Relaxed structures from a DFT study of W on Si's site near the interface of SiO2 on Si(001) (model 3)

They can include metastable forms and reference structures, such as a clean host or a free molecule. Learned potentials proposed many of the starting structures, and made any amorphous part.

A periodic cell (H12O138Si265W, charge -1, net moment 1 μB), relaxed in HSE06:
416
Lattice="10.8886 10.8886 0 -10.8886 10.8886 0 0.5359 0.1607 30.0152" pbc="T T T"
O -8.033 8.182 0.18
O 2.798 8.236 0.18
O -2.614 13.59 0.227
O -2.546 2.71 0.281
Si 1.632 7.163 0.65
Si -3.792 12.445 0.581
Si 1.696 17.993 0.624
Si 4.298 4.379 0.723
Si -6.87 9.273 0.671
Si 3.927 9.342 0.658
Si -9.537 12.082 0.734
Si 1.284 12.189 0.739
Si 4.422 14.991 0.653
Si -1.414 3.772 0.843
Si -3.432 7.371 0.807
Si -1.785 9.146 0.764
Si 7.273 12.453 0.794
Si -1.512 14.645 0.818
Si -3.439 18.284 0.81
Si -1.729 19.99 0.767
Si -5.319 13.679 1.945
Si 2.834 16.291 1.872
Si -2.536 5.515 1.99
Si 2.81 5.603 2.018
Si -5.303 8.147 2.022
Si 0.052 8.265 1.991
Si 5.581 8.252 1.981
Si -8.032 10.846 2.015
Si -2.718 10.897 2.032
Si 2.824 10.945 2.003
Si -2.599 16.396 1.981
Si 0.102 19.081 1.985
Si 0.129 2.624 2.146
Si 8.339 10.858 2.116
Si 5.693 13.654 2.078
Si 0.002 13.508 2.172
Si 1.504 4.12 3.348
Si -6.678 12.288 3.311
Si 4.232 12.287 3.35
Si -4 15.044 3.347
Si 1.469 14.966 3.315
Si 4.224 17.61 3.314
Si -3.889 4.166 3.412
Si -1.168 6.807 3.394
Si 4.229 6.885 3.378
Si -9.431 9.539 3.379
Si -4.059 9.569 3.418
Si 1.436 9.602 3.37
Si 6.861 9.6 3.426
Si -1.186 17.665 3.372
Si -1.201 1.294 3.506
Si -1.337 12.157 3.476
Si -2.611 8.183 4.699
Si 2.834 8.235 4.709
Si -8.028 13.636 4.701
Si -2.655 13.643 4.721
Si 2.842 13.634 4.699
Si 0.153 16.318 4.736
Si -5.337 16.377 4.739
Si 2.851 19.018 4.665
Si -2.606 19.06 4.692
Si -2.567 2.743 4.757
Si -5.321 5.446 4.756
Si 0.164 5.45 4.757
Si -10.733 10.848 4.825
Si -5.372 10.946 4.756
Si 0.09 10.88 4.8
Si 5.541 10.951 4.785
Si -1.205 4.09 6.109
Si -3.96 6.832 6.087
Si 1.518 6.833 6.086
Si -6.719 9.527 6.059
Si -1.265 9.506 6.117
Si 4.176 9.569 6.104
Si -9.383 12.273 6.095
Si -3.99 12.289 6.103
Si 1.473 12.276 6.081
Si 6.934 12.296 6.113
Si -6.684 14.998 6.083
Si -1.242 14.963 6.071
Si 4.204 14.973 6.091
Si -3.958 17.722 6.087
Si 1.51 17.689 6.077
Si -1.258 20.39 6.111
Si -2.594 5.452 7.434
Si -5.336 8.195 7.435
Si 0.122 8.158 7.446
Si 5.556 8.197 7.443
Si -8.052 10.889 7.443
Si -2.617 10.91 7.448
Si -2.594 16.336 7.425
Si 0.126 19.034 7.436
Si 0.139 2.723 7.469
Si 2.859 5.468 7.458
Si 2.818 10.919 7.455
Si 8.287 10.901 7.455
Si -5.332 13.645 7.455
Si 0.112 13.617 7.452
Si 5.566 13.636 7.462
Si 2.857 16.342 7.457
Si 1.502 4.089 8.808
Si -1.227 6.793 8.796
Si 4.218 6.829 8.824
Si 1.466 9.535 8.801
Si -3.985 9.557 8.805
Si 6.908 9.556 8.81
Si -6.692 12.267 8.78
Si -1.248 12.255 8.822
Si 4.193 12.276 8.791
Si 9.65 12.254 8.826
Si -3.949 14.989 8.804
Si 1.488 14.971 8.8
Si 6.94 14.991 8.81
Si -1.226 17.676 8.789
Si 4.214 17.715 8.817
Si 1.467 20.415 8.793
Si -2.609 8.159 10.116
Si -2.606 19.043 10.115
Si 0.132 5.432 10.156
Si 2.833 8.191 10.173
Si -5.349 10.938 10.153
Si 0.117 10.883 10.171
Si 5.537 10.934 10.155
Si -8.021 13.619 10.165
Si -2.609 13.625 10.186
Si 2.86 13.625 10.167
Si 8.282 13.623 10.187
Si -5.295 16.348 10.168
Si 0.13 16.318 10.154
Si 5.589 16.35 10.169
Si 2.832 19.077 10.169
Si 0.124 21.766 10.17
Si -1.22 4.091 11.534
Si -3.934 6.818 11.522
Si 1.496 6.778 11.514
Si 6.958 6.815 11.522
Si -1.271 9.5 11.484
Si 9.62 9.496 11.482
Si -6.708 9.592 11.51
Si 4.181 9.589 11.517
Si -9.377 12.242 11.504
Si 1.51 12.243 11.506
Si -4.017 12.292 11.542
Si 6.869 12.29 11.54
Si -6.646 14.979 11.525
Si -1.222 14.979 11.534
Si 4.236 14.983 11.526
Si 1.494 17.664 11.511
Si 0.163 2.707 12.843
Si 0.066 8.095 12.825
Si -5.322 8.223 12.8
Si 5.571 8.218 12.803
Si -2.678 10.845 12.801
Si 8.211 10.842 12.798
Si 0.16 13.596 12.844
Si 0.067 18.981 12.823
Si 2.906 5.449 12.881
Si -2.577 5.454 12.906
Si -8.046 10.927 12.935
Si 2.84 10.925 12.937
Si -2.575 16.341 12.909
Si 2.9 16.339 12.883
Si -5.334 13.666 12.982
Si 5.549 13.665 12.977
Si 1.43 9.44 14.123
Si -1.289 12.2 14.056
Si 9.598 12.202 14.052
Si 1.429 20.33 14.117
Si 1.558 4.048 14.205
Si 4.278 6.886 14.194
Si -4.014 9.524 14.235
Si 6.88 9.52 14.235
Si 1.552 14.937 14.209
Si 4.269 17.78 14.187
Si -1.236 6.792 14.31
Si -3.926 15.049 14.333
Si 6.959 15.047 14.324
Si -1.232 17.678 14.312
Si -6.698 12.297 14.368
Si 4.188 12.296 14.368
Si -0.013 10.75 15.383
Si 10.879 10.754 15.377
Si 2.818 8.174 15.51
Si -2.513 13.56 15.511
Si 8.372 13.561 15.507
Si 2.812 19.065 15.508
Si 0.211 5.387 15.557
Si -5.138 5.757 15.631
Si 5.762 5.761 15.649
Si -2.65 8.185 15.623
Si 8.249 8.184 15.624
Si 0.208 16.274 15.567
Si 3.033 2.972 15.745
Si -5.315 10.898 15.659
Si 5.575 10.896 15.653
Si 3.022 13.854 15.746
O 1.051 0.875 16.111
O 1.044 11.756 16.125
Si -0.785 3.649 16.747
Si -0.785 14.533 16.758
Si 4.2 15.514 16.842
Si 4.21 4.627 16.857
Si 1.784 6.556 16.859
Si -6.884 9.626 16.878
Si 4.013 9.624 16.881
Si -1.508 9.747 16.881
Si 9.389 9.752 16.878
Si -3.631 12.038 16.898
Si 7.256 12.035 16.893
Si 1.781 17.449 16.863
Si 0.811 2.017 17.233
O 2.325 2.612 17.234
Si -3.994 7.119 17.235
Si 0.807 12.897 17.248
O 2.321 13.494 17.239
Si 6.918 7.125 17.252
O 3.003 5.605 17.403
O -2.553 10.906 17.406
O 8.339 10.907 17.402
O 3 16.495 17.398
H -7.793 10.559 17.597
H 3.104 10.558 17.6
H -1.189 4.042 18.108
O -5.887 14.892 18.134
H -1.195 14.93 18.116
O 4.997 14.887 18.113
O 1.05 7.201 18.157
O -0.916 8.981 18.203
O -4.152 12.888 18.189
O 6.726 12.875 18.186
O 1.059 18.098 18.168
O -0.909 19.876 18.202
Si -5.522 8.521 18.378
Si 5.397 8.54 18.376
O 0.295 1.264 18.565
O 0.294 12.142 18.58
O -3.35 4.431 18.857
O -1.346 6.428 18.916
Si -0.287 7.665 18.919
Si -4.588 14.288 18.867
Si 6.288 14.279 18.854
O -3.343 15.335 18.875
O -1.332 17.325 18.934
Si -0.279 18.566 18.927
Si -2.916 5.994 19.09
Si -2.899 16.89 19.131
O -4.905 9.792 19.233
O 6.003 9.821 19.227
O -6.132 7.499 19.517
O 4.815 7.513 19.524
Si 0.039 1.247 20.155
Si 0.026 12.103 20.169
O 0.159 8.101 20.407
O -5.034 13.999 20.375
O 5.82 13.996 20.356
O 0.155 19.016 20.415
O -1.557 12.022 20.544
O 9.344 12.082 20.536
O 0.694 2.593 20.722
O -3.186 6.266 20.676
Si -5.224 10.363 20.722
Si 5.668 10.399 20.709
O 0.707 10.738 20.732
O -10.187 10.766 20.725
O 4.667 11.661 20.737
O 0.657 13.456 20.75
O -3.129 17.137 20.732
O -6.184 11.656 20.759
O -7.603 13.806 21.033
O 3.245 13.825 21.014
Si -6.326 7.637 21.125
Si 4.618 7.657 21.13
Si -6.135 13.201 21.241
Si 4.709 13.208 21.217
Si 0.066 9.393 21.375
O -3.83 10.809 21.368
O 7.049 10.9 21.354
Si 0.047 20.317 21.369
O 1.655 4.93 21.476
O 3.106 7.214 21.469
O -5.983 9.172 21.525
O 4.947 9.196 21.527
O 1.583 15.818 21.467
O 3.044 18.106 21.477
Si 1.827 3.309 21.613
O -1.509 9.654 21.646
O 9.356 9.7 21.611
Si 8.605 11.131 21.633
Si 1.788 14.201 21.617
Si -2.281 11.074 21.657
O -5.352 6.666 21.959
O 5.592 6.702 21.977
Si -3.872 6.051 22.132
Si -3.828 16.968 22.192
Si 2.438 6.04 22.353
Si 2.336 16.945 22.351
O -3.936 4.495 22.586
O 5.206 13.367 22.749
O -3.901 15.425 22.689
O 0.832 9.104 22.755
O -5.628 13.369 22.765
O 0.784 20.048 22.767
O 1.586 2.769 23.108
O 3.6 5.231 23.131
O -2.146 11.752 23.096
O 8.762 11.795 23.086
O 1.578 13.665 23.119
O 3.482 16.135 23.148
O -3.11 6.845 23.308
O 1.361 17.602 23.447
O -3.095 17.825 23.354
O 1.509 6.69 23.488
Si -4.651 14.329 23.637
Si 6.193 14.348 23.58
H 2.004 3.205 23.856
Si 0.724 8.019 23.945
H 1.992 14.101 23.868
Si 0.69 18.974 23.967
O -0.79 7.582 24.158
O -0.834 18.659 24.309
O 7.214 13.427 24.418
Si 8.098 12.08 24.522
O -3.641 13.383 24.451
Si -2.229 7.095 24.639
Si -2.744 12.04 24.567
Si 3.977 5.074 24.687
O -5.534 15.137 24.727
O 5.341 15.204 24.655
Si 3.941 15.996 24.681
Si -2.273 18.109 24.72
O -3.605 10.746 25.048
O 7.181 10.805 24.957
O 2.733 4.216 25.29
O 1.318 8.636 25.293
O 4.1 17.445 25.349
O 1.409 19.564 25.265
O 4.146 6.514 25.381
O 2.764 15.106 25.355
O -2.093 5.717 25.495
O -1.448 12.342 25.475
O -2.142 16.722 25.547
O -2.835 8.255 25.568
O 9.314 12.334 25.551
O 7.951 8.37 25.657
O -5.347 8.764 25.739
O 5.438 8.829 25.75
Si 6.883 9.551 25.947
H -8.038 10.647 25.907
H 2.843 10.569 25.865
Si -3.868 9.429 25.984
O 0.754 2.699 26.161
O 0.793 13.575 26.187
Si -6.295 7.652 26.44
Si 2.143 9.417 26.442
Si -8.705 9.459 26.449
Si 4.572 7.643 26.46
Si 2.012 3.61 26.605
Si -0.72 2.226 26.671
Si -0.711 13.129 26.663
Si 2.051 14.454 26.652
Si -1.9 5.171 27.008
O -7.594 8.416 27.033
O 3.236 8.354 27.037
O -1.453 14.539 26.982
Si -1.89 16.093 27.02
O -1.513 3.592 27.053
O 3.143 13.503 27.364
O -7.789 13.598 27.37
O 5.319 15.019 27.442
O 1.579 4.853 27.527
O -3.741 9.834 27.527
O 6.933 10.168 27.451
O -5.507 6.804 27.58
O 5.444 6.892 27.606
O 1.118 9.936 27.578
O -3.359 12.511 27.589
O -5.613 15.121 27.562
O 1.642 15.655 27.638
O 1.124 20.823 27.582
O -0.729 6.046 27.736
O -0.677 16.946 27.715
O -3.283 5.37 27.805
O 5.393 12.324 27.767
O -0.502 1.159 27.877
O -0.476 12.08 27.884
O -3.254 16.277 27.862
Si 4.59 13.697 28.04
Si 6.034 16.319 28.121
Si -4.825 16.393 28.194
Si -6.527 13.987 28.306
Si 6.17 11.113 28.521
W -4.297 11.429 28.515
Si 0.575 5.55 28.574
Si 11.04 10.737 28.594
Si 0.165 10.767 28.587
Si 0.586 16.417 28.589
O -5.775 12.67 28.742
O 9.924 9.718 29.196
O -0.942 9.756 29.21
O 1.386 6.715 29.346
O 5.112 10.203 29.342
O 1.406 17.599 29.325
H -3.202 7.275 29.4
H 7.701 7.359 29.388
O -5.508 10.139 29.51
O 7.232 11.813 29.508
O 3.826 3.86 29.643
O 0.035 4.446 29.612
O 4.432 13.991 29.625
O -0.01 15.359 29.641
H 2.519 2.164 29.721
O 5.801 16.212 29.728
H 2.37 13.303 29.789
O -5.028 16.352 29.814
O -9.958 11.191 29.93
O 1.005 11.226 29.887
